crystal, space group, system, theory, result
Ag2CuAl5, Cmmm, "-2.25% biaxial strain in the (010) plane, other dimensions held", LDA, average DOS within approximately ±0.2 eV of the Fermi level 0.331 states/eV per atom
TaTi3C3, Cmcm, +1.6% biaxial strain in the (010) plane, r2SCAN, lattice parameter along the a axis 8.851 angstrom; unit-cell parameter b 8.544 angstrom; lattice constant c 4.396 angstrom; mass per unit volume 7.205 g cm⁻³; mean nearest-neighbor separation 2.116 angstrom; shortest Ta–neighbor distance in the first coordination shell 2.156 angstrom
KHf2PbSe6, C2/c, -, HSE06, calculated VBM–CBM gap 0.00 eV
CeAuOS, Cmme, +5.4% shear strain between [010] and [001], PBEsol+SOC, net spin moment 0.19 μB per atom